Simulation summary

When gaseous SiH3CH2CHCH2 is calculated with PBE0-D3(BJ), the electric dipole moment is 0.57 D, the HOMO energy is -7.21 eV, the calculated HOMO-LUMO gap is 7.03 eV, the zero-point energy, E_ZPE is 249.1 kJ/mol and the S⦵ at 298 K is 323 J/(mol K). When gaseous Cr(CO)5(thf) (thf: tetrahydrofuran) is calculated with PBE0-D3(BJ), the dipole moment is 6.41 D, the HOMO level is -6.29 eV, the calculated HOMO–LUMO gap is 4.52 eV, the E_ZPVE is 426.6 kJ/mol, the standard absolute molar entropy, 298 K is 563 J/(mol K) and the harmonic frequency of the strongest IR band is 2057 cm-1. We ran ωB97X-D3(BJ) on gaseous Mo(SiCl(OSiH3)2)Cl4 and found that its dipole moment is 2.67 D. We ran scalar-relativistic r²SCAN on an isolated neutral He–Ba atom pair (lowest state found, positive when the dipole vector (− to +) points toward Ba) and found that its μ at 0.1 Å separation is 1.53 D, its μ at 0.125 Å separation is 1.58 D, its μ at 0.15 Å separation is 1.50 D, its μ at 0.2 Å separation is 0.24 D, its μ at 0.25 Å separation is 0.35 D and its μ at 0.3 Å separation is 0.56 D. We ran ωB97M-V without VV10//ωB97X-D3(BJ) on gaseous InMe(iPr) (name: isopropyl(methyl)indium) and found that its dipole moment is 0.40 D. We ran scalar-relativistic r²SCAN on an isolated neutral Lu–Tl atom pair (lowest state found, positive when the dipole vector (− to +) points toward Tl) and found that its μ at 0.45 Å separation is -2.65 D, its μ at 0.5 Å separation is -3.11 D, its μ at 0.6 Å separation is -3.98 D, its μ at 0.7 Å separation is -7.67 D, its μ at 0.8 Å separation is -5.25 D and its μ at 0.9 Å separation is -5.00 D. We ran ωB97M-V without VV10//ωB97X-D3(BJ) on gaseous TiCpF2 (name: (cyclopentadienyl)difluorotitanium) and found that its dipole moment is 2.74 D. When an isolated pair of neutral Mo and Ru atoms (lowest electronic state found, positive if the Ru end is positive) is calculated with scalar-relativistic r²SCAN, the μ at 1.3 Å separation is -1.03 D, the μ at 1.4 Å separation is -1.05 D, the μ at 1.5 Å separation is -0.62 D, the μ at 1.6 Å separation is -0.61 D, the μ at 1.8 Å separation is -0.59 D and the μ at 2 Å separation is -0.68 D. We ran scalar-relativistic r²SCAN on an isolated neutral Y–Bi atom pair (lowest state found, positive when the dipole vector (− to +) points toward Bi) and found that its μ at 2.4 Å separation is -5.54 D and its μ at 2.6 Å separation is -6.25 D. When an isolated pair of neutral N and Tl atoms (lowest electronic state found, positive if the Tl end is positive) is calculated with scalar-relativistic r²SCAN, the μ at 1.1 Å separation is 0.92 D, the μ at 1.2 Å separation is 1.72 D, the μ at 1.3 Å separation is 2.40 D, the μ at 1.4 Å separation is 2.95 D, the μ at 1.5 Å separation is 3.40 D and the μ at 1.6 Å separation is 3.77 D. When an isolated neutral O–Mn atom pair (lowest state found, positive when the dipole vector (− to +) points toward Mn) is calculated with scalar-relativistic r²SCAN, the μ at 0.9 Å separation is -2.74 D, the μ at 1 Å separation is -1.82 D, the μ at 1.1 Å separation is -1.83 D, the μ at 1.2 Å separation is 0.67 D, the μ at 1.3 Å separation is 1.69 D and the μ at 1.4 Å separation is 2.66 D. When an isolated neutral Ni–Bi atom pair (lowest state found, positive when the dipole vector (− to +) points toward Bi) is calculated with scalar-relativistic r²SCAN, the μ at 0.35 Å separation is -2.59 D, the μ at 0.4 Å separation is -1.80 D, the μ at 0.45 Å separation is -4.23 D, the μ at 0.5 Å separation is -4.38 D, the μ at 0.6 Å separation is -2.74 D and the μ at 0.7 Å separation is -1.17 D.